DFT results

| compound | space group | functional | self-trapped hole (STH) level above Ev [eV] | EST(h⁺) [eV] |
|---|---|---|---|---|
| tetragonal LaVO4 | I41/amd | r²SCAN | 1.05 | 0.40 |